Relaxed structures from a DFT study of Zn on Hf's site near the interface of amorphous HfO2 on amorphous InGa3Zn2O8

They can include metastable forms and reference structures, such as a clean host or a free molecule. Learned potentials proposed many of the starting structures, and made any amorphous part.

A periodic cell (Ga60Hf79In20O320Zn41, charge -2), relaxed in HSE06:
520
Lattice="11 11 0 -11 11 0 0 0 25.96" pbc="T T T"
O -4.705 8.385 0.009
O 6.202 8.46 0.048
Ga 0.838 4.842 0.203
Ga 0.844 15.856 0.172
O 0.613 1.339 0.397
O 0.632 12.343 0.39
Ga -9.199 9.351 0.572
Ga 1.785 9.351 0.562
O -6.708 10.991 0.665
O 4.266 10.995 0.667
O 4.515 16.743 0.73
O 4.465 5.78 0.754
O 0.543 8.018 0.812
O 0.472 19.098 0.839
O -7.556 8.458 0.91
O 3.419 8.476 0.935
O -0.736 16.844 0.931
O -0.759 5.83 0.965
Zn -6.246 12.899 1.004
Zn 4.762 12.893 0.986
In -1.278 2.434 1.106
In -1.258 13.458 1.101
O -3.298 9.992 1.296
O 7.705 9.963 1.321
O 1.825 16.529 1.644
O 1.802 5.502 1.684
O -3.817 5.858 1.703
Zn 7.282 11.848 1.71
Zn -3.723 11.875 1.68
O -3.844 16.857 1.731
Zn -3.914 7.974 1.783
Zn 7.062 7.974 1.784
In -1.23 9.837 1.842
In 9.783 9.812 1.816
O -9.957 10.379 1.943
O 1.008 10.357 1.936
Ga -6.501 9.776 2.092
Ga 4.496 9.776 2.093
Ga -9.606 12.298 2.143
Ga 1.396 12.298 2.135
O -4.776 13.602 2.146
O 6.221 13.614 2.141
Zn 5.716 15.573 2.092
O -7.859 13.032 2.183
O 3.149 13.034 2.173
Zn -5.264 15.561 2.193
Ga 0.497 6.769 2.275
O -1.968 7.813 2.331
Ga 0.504 17.781 2.251
O -1.984 18.788 2.329
O 0.574 3.029 2.404
O 0.595 14.05 2.367
Ga -2.115 5.597 2.534
In 3.452 6.775 2.465
O -1.64 11.876 2.465
O 9.336 11.859 2.473
O -2.11 14.739 2.537
Ga -2.114 16.625 2.539
In 3.464 17.766 2.465
O -2.113 3.715 2.567
Zn 2.606 3.845 2.711
Zn 2.626 14.854 2.674
O -5.775 8.077 2.85
O 5.213 8.091 2.872
O -5.237 11.044 2.961
O 5.766 11.061 2.994
O 1.718 18.862 3.122
O 1.695 7.851 3.159
O 4.2 4.918 3.374
O 4.237 15.909 3.357
O -7.664 10.165 3.467
O 3.325 10.184 3.455
O -0.402 16.8 3.531
O -0.429 5.795 3.558
Zn -3.404 13.826 3.641
Zn 7.545 13.851 3.643
Ga -9.499 9.664 3.722
Ga 1.499 9.662 3.726
Zn -6.956 12.001 3.708
Zn 4.04 12.021 3.699
Ga 0.148 4.072 3.9
Ga 0.182 15.085 3.874
O -0.709 9.659 3.983
O 1.174 11.765 4.046
O -0.697 20.651 3.951
O -9.829 11.758 4.074
O -2.839 6.073 4.276
O -2.813 17.088 4.28
Ga -4.238 10.672 4.436
In -1.936 7.961 4.486
Ga 6.745 10.669 4.478
In -0.91 11.816 4.506
In 10.092 11.789 4.502
O 1.917 15.274 4.535
In -1.952 18.982 4.477
O 1.874 4.309 4.566
O -3.883 8.906 4.649
Ga -5.522 7.889 4.692
Ga 5.453 7.887 4.724
O 7.098 8.906 4.67
O 3.491 6.933 4.862
O -2.995 12.034 4.865
O 8.034 11.978 4.945
O -4.472 14.672 4.948
O 3.459 17.88 4.86
O -0.741 2.949 5.048
O -0.725 13.977 5.007
O 6.589 14.584 5.089
Ga 3.434 5.093 5.159
O -7.353 12.989 5.245
Ga 3.476 16.042 5.154
O 3.695 12.97 5.276
Ga -3.766 16.214 5.545
Ga -3.777 5.202 5.553
O 1.637 9.321 5.579
O 1.62 20.305 5.569
O -5.101 6.446 5.704
O 5.915 6.461 5.739
O -5.145 11.279 5.899
O 5.903 11.248 5.999
In 1.91 12.237 5.999
In -9.102 12.253 6.026
Ga 2.786 8.048 6.126
Zn -5.954 13.966 6.08
Ga 2.774 19.028 6.094
Zn 5.084 13.886 6.202
O -6.418 8.705 6.263
O 4.595 8.707 6.345
O -1.234 7.881 6.427
O -1.256 18.941 6.414
O -0.178 0.327 6.545
O -0.139 11.326 6.51
Zn 0.031 9.318 6.682
Ga -3.557 12.173 6.732
Zn 0.042 20.324 6.695
Ga -0.54 3.384 6.818
O 4.038 4.564 6.817
Ga 7.496 12.098 6.792
Ga -0.54 14.462 6.781
O 4.087 15.532 6.832
Ga -6.25 10.392 7.03
Ga 4.786 10.38 7.137
O -0.328 16.234 7.112
O -0.409 5.135 7.248
O -3.003 5.165 7.245
O -2.953 16.16 7.199
O 1.059 13.647 7.287
O 1.048 2.607 7.363
Zn 5.689 7.232 7.45
Zn -5.329 7.27 7.395
O -7.954 11.017 7.368
O 3.083 11.039 7.376
O -1.915 13.338 7.407
O -4.717 13.409 7.438
Ga -1.792 17.587 7.544
O -1.885 2.309 7.598
Ga -1.836 6.599 7.602
O -2.647 10.747 7.58
O 6.362 13.319 7.589
O 2.111 7.376 7.683
O 2.095 18.474 7.7
O 8.359 10.755 7.8
Ga -1.106 11.724 8.085
O -3.573 7.638 8.172
O 7.458 7.634 8.2
Ga 9.974 11.629 8.224
Zn 0.988 16.916 8.242
Zn 0.974 5.859 8.268
O -5.189 10.349 8.491
O 0.537 9.723 8.597
O 5.84 10.394 8.625
In -3.287 3.619 8.694
Ga 4.256 4.68 8.743
Ga -3.5 9.446 8.719
In -3.266 14.586 8.72
O 0.448 20.867 8.665
Ga 7.496 9.383 8.843
Ga 4.267 15.703 8.768
O -6.412 6.705 8.879
O 4.586 6.665 8.936
Ga 2.269 10.327 8.875
Ga -8.749 10.39 8.912
Zn 1.941 13.591 8.913
Zn 1.8 2.688 9.062
Zn -5.476 12.509 9.062
O -7.204 13.897 9.135
O 3.884 13.888 9.146
O -0.684 17.984 9.108
O -0.732 6.842 9.177
Zn 5.525 12.544 9.23
Ga 2.879 7.388 9.438
O -4.943 15.64 9.43
Ga 2.893 18.433 9.438
O 3.531 9.168 9.537
O 6.058 15.693 9.534
O 2.403 5.46 9.605
O -7.511 9.212 9.589
O -3.624 12.7 9.563
O 2.441 16.514 9.585
O -1.601 15.217 9.798
Ga -0.223 8.659 9.933
O -1.993 9.261 9.88
O -0.9 12.051 9.877
O -8.985 11.805 10.012
O 2.036 11.755 9.964
Ga -0.222 19.719 10.004
O 8.99 9.331 10.118
O 9.977 11.992 10.061
O 7.218 13.085 10.134
In 6.41 6.561 10.197
In -4.621 6.697 10.168
O -2.096 4.172 10.428
O -4.523 8.886 10.434
O 6.469 8.776 10.474
Ga -1.331 16.861 10.506
O 1.398 7.841 10.594
O 1.382 18.853 10.62
Ga -1.386 5.86 10.669
Ga -6.084 9.905 10.667
Ga 4.917 9.857 10.669
O -6.092 11.718 10.683
O 1.402 14.189 10.661
O 1.205 3.185 10.813
O 4.859 11.681 10.802
Ga -2.591 12.046 10.835
Ga 8.365 11.945 11.01
O -2.779 6.894 11.12
Zn 0.538 11.287 11.054
O -2.732 17.808 11.094
Zn -10.429 11.47 11.204
In 3.348 13.006 11.232
In -7.539 13.068 11.166
Ga 1.958 15.881 11.4
Ga 1.931 4.863 11.45
Ga -2.941 8.86 11.537
In -0.483 14.115 11.499
Ga 8.001 8.789 11.645
Zn 7.393 14.511 11.625
O 0.013 16.288 11.643
O 3.639 4.075 11.727
O 0.008 5.329 11.711
O 3.618 15.033 11.721
O -0.013 9.54 11.768
O -5.833 6.68 11.867
O -2.341 13.476 11.926
O 0.107 20.606 11.863
O 5.4 6.479 11.995
O -2.8 10.691 11.995
In -0.579 3.127 12.11
O 7.698 10.701 12.185
O 4.531 9.266 12.357
O -6.48 9.403 12.379
Ga 1.087 8.105 12.486
O 8.504 13.091 12.502
Ga 4.838 16.06 12.527
Ga 1.149 19.022 12.518
O 0.014 12.245 12.665
Ga -6.057 15.899 12.673
O 2.096 6.379 12.82
O 2.125 17.285 12.807
O 0.173 1.282 12.94
O -7.994 12.116 12.93
O 2.866 11.959 12.951
O 6.326 15.122 13.024
Zn -1.197 10.726 13.147
Zn 5.767 8.005 13.201
Zn -5.283 8.113 13.19
O -3.39 8.349 13.243
O 7.677 8.231 13.325
O 1.099 14.637 13.289
O 1.306 3.777 13.376
O -0.42 7.426 13.426
Zn 10.349 10.441 13.449
Zn -3.112 14.298 13.383
O -4.934 14.692 13.441
O -0.364 18.353 13.416
Zn 3.499 10.206 13.585
Zn -7.499 10.319 13.605
O -1.273 4.212 13.825
Hf 0.134 16.41 13.839
Hf 0.247 5.566 13.886
O -1.624 15.442 13.856
O 2.078 8.671 14.035
Hf 7.411 11.826 14.08
Hf 1.45 12.823 14.075
O 2.151 19.579 14.072
Hf 1.804 2.062 14.167
O 4.267 16.157 14.349
O 4.254 5.282 14.397
Zn -2.055 7.708 14.441
Zn -2.023 18.503 14.539
Hf 3.174 6.96 14.673
O 8.851 10.7 14.72
O 5.723 13.037 14.733
Hf 3.129 17.831 14.696
O -2.167 10.778 14.807
Zn -3.858 11.696 14.853
O -6.069 7.745 14.959
O 4.928 7.966 14.954
O 0.546 10.938 15.088
Hf 5.724 15.013 15.074
O 0.258 21.463 15.149
O -5.468 12.8 15.236
O 6.116 10.629 15.266
O 8.529 13.15 15.332
O -2.52 13.337 15.29
O 1.57 16.615 15.334
O 1.656 5.747 15.359
O -5.13 10.298 15.372
O -8.045 10.851 15.389
Hf -5.8 14.762 15.38
O 3.32 10.543 15.5
O 2.961 13.379 15.492
O -7.907 13.951 15.545
O -3.706 5.077 15.656
O -0.897 5.943 15.658
O 0.349 13.316 15.713
O -0.987 16.976 15.685
O 0.656 1.897 15.839
Hf -1.886 4.132 15.797
O -4.003 15.91 15.864
Hf -2.073 15.217 15.955
O -2.975 7.915 16.114
Hf 1.542 9.506 16.088
Hf 9.949 11.793 16.11
Hf -1.096 11.922 16.05
Hf 4.557 11.982 16.101
O -3.056 18.94 16.131
Hf 1.532 20.388 16.143
Hf -4.847 8.629 16.443
Hf 6.134 8.864 16.422
Hf -6.42 11.458 16.455
O 2.702 7.701 16.587
O 2.659 18.596 16.606
O 0 8.141 16.718
O -0.035 19.081 16.809
O -0.037 4.007 16.996
Hf 0.679 6.231 17.063
Hf 1.762 13.973 17.112
O 5.394 14.926 17.062
O -0.134 15.123 17.121
Hf 0.623 17.157 17.078
Hf 1.844 2.976 17.219
O -5.819 15.015 17.381
O -1.016 10.409 17.463
O -5.547 7.092 17.64
O 5.449 7.186 17.588
O 9.967 10.361 17.56
O 5.9 12.183 17.617
O -2.553 4.219 17.728
O -6.26 9.661 17.66
Hf -1.884 8.509 17.755
O -5.011 12.114 17.8
Hf -1.932 19.447 17.775
O -1.446 1.807 17.892
Hf -4.149 5.529 17.864
O 7.414 9.636 17.948
O 4.883 9.705 17.916
O -8.879 10.104 17.878
O 2.117 10.092 17.863
O -7.544 12.741 17.907
O -1.524 12.865 17.879
O 3.451 12.879 17.889
O -2.637 15.295 17.892
Hf -4.309 16.543 17.926
O 2.137 4.826 18.03
O -3.643 9.558 18.022
O 2.124 15.813 18
Hf -7.384 8.016 18.448
Hf 3.661 8.064 18.418
O 0.998 12.707 18.508
O 1.027 1.8 18.705
O -2.767 6.809 18.66
O -2.837 17.818 18.733
Hf 5.229 13.792 18.816
Hf -0.927 3.611 18.886
O -0.256 5.724 18.875
O 1.65 7.493 18.993
Hf -5.776 13.724 18.952
Hf -0.97 14.643 18.956
O -0.268 16.759 18.969
O 1.64 18.508 19.045
Hf 6.37 10.912 19.215
Hf -0.878 11.445 19.19
Hf 10.047 11.41 19.276
Hf 2.65 11.465 19.288
Hf -4.481 10.943 19.371
Hf -8.389 11.458 19.381
O -0.869 8.408 19.543
O 6.086 15.679 19.479
O -0.918 19.39 19.594
O 3.836 6.404 19.684
O -4.848 15.606 19.671
O 3.795 17.37 19.67
O 6.88 13.055 19.803
Hf 1.769 5.617 19.923
O -4.085 13.023 19.928
Hf 1.747 16.589 19.931
O 4.594 11.915 19.983
O -7.66 9.382 20.067
O 3.225 9.395 20.093
O -2.56 10.774 20.146
O 8.328 10.793 20.127
O -6.41 11.899 20.063
O -2.153 4.498 20.244
O -10.252 10.714 20.186
O 0.775 10.762 20.169
O 0.75 14.85 20.321
O 0.696 3.918 20.364
Hf -1.542 6.469 20.416
O -1.097 13.045 20.447
O 4.15 14.422 20.449
O -2.098 15.506 20.412
O -1.18 2.074 20.488
Hf 0.956 8.755 20.517
O -6.901 14.415 20.506
Hf -1.593 17.506 20.482
Hf 0.885 19.72 20.549
O 6.097 9.741 20.932
O -4.815 9.758 21.03
O 2.355 12.565 21.12
O -8.695 12.559 21.204
Hf 4.705 16.294 21.203
Hf 4.687 5.317 21.262
O 0.393 6.776 21.261
O -2.933 7.667 21.313
Hf 7.583 14.254 21.258
Hf -3.519 14.36 21.305
O 0.367 17.763 21.32
O -2.991 18.695 21.369
Hf 0.517 2.312 21.547
Hf 0.561 13.243 21.53
O 2.623 5.587 21.766
Hf -2.82 9.597 21.84
Hf 8.047 9.641 21.818
O 2.628 16.587 21.767
Hf -6.627 9.04 21.875
Hf 4.332 9.044 21.873
O -4.386 4.892 21.996
O -5.714 7.175 21.995
O 5.233 7.191 22.046
O -0.686 9.445 21.963
Hf 4.189 12.99 21.998
O -0.783 20.465 21.953
Hf -6.859 12.999 22.075
O -4.436 15.953 22.138
O 2.272 19.433 22.137
O 2.252 8.426 22.159
O -1.877 5.691 22.446
O 4.213 10.959 22.537
O 6.201 13.135 22.5
O -6.801 10.949 22.554
O -4.852 13.19 22.558
O -1.921 16.781 22.596
O -2.345 2.831 22.939
Hf -3.762 6.658 22.926
O -2.369 13.823 22.913
O 4.216 14.96 22.909
O -6.831 14.981 22.965
Hf -3.809 17.728 23.023
Hf 1.599 6.75 23.087
O 0.458 14.446 23.118
Hf 1.62 17.772 23.09
O 0.439 3.475 23.156
O 0.432 11.922 23.245
O 0.39 0.94 23.264
O -3.749 8.679 23.507
O 7.088 8.774 23.486
O -2.285 10.726 23.517
O 8.633 10.765 23.497
Hf -0.377 21.157 23.749
Hf -0.295 10.13 23.778
Hf -1.341 15.322 23.823
Hf -1.384 4.39 23.886
O 0.312 8.176 23.993
O -6.714 8.91 24.022
O 4.212 8.929 24.028
O 3.147 12.705 24.025
O 0.319 19.218 23.977
O -7.859 12.694 24.059
O 3.064 6.369 24.425
Hf -3.934 13.25 24.421
Hf 7.086 13.202 24.396
O 3.095 17.366 24.421
O 0.286 5.778 24.531
O -5.218 5.966 24.459
O 5.752 5.998 24.522
O 0.279 16.793 24.502
Hf -7.09 10.842 24.581
Hf 3.911 10.861 24.569
Hf 1.239 2.184 24.685
O -2.511 6.516 24.709
O -4.911 11.32 24.695
O 6.048 11.324 24.706
Hf 1.259 13.179 24.673
Hf 4.108 4.515 24.842
Hf 4.125 15.487 24.786
O -2.643 17.802 24.84
O -9.067 10.282 24.978
O 1.881 10.288 24.962
O -2.976 14.996 25.023
O -2.998 3.916 25.071
Hf -3.495 9.959 25.14
Hf 7.474 9.963 25.159
Hf -0.829 7.344 25.42
Hf -6.362 7.45 25.37
Hf 4.587 7.479 25.386
O -5.599 14.033 25.431
O 5.4 14.012 25.402
Hf -0.834 18.364 25.393
O -0.358 3.494 25.546
O 2.302 3.818 25.499
O -1.385 9.402 25.536
O -0.341 14.494 25.516
O 2.31 14.83 25.461
O -1.405 20.447 25.506
Zn -3.814 5.482 25.803
Zn -3.797 16.517 25.828
O 8.191 12.292 25.888
O -2.787 12.352 25.882
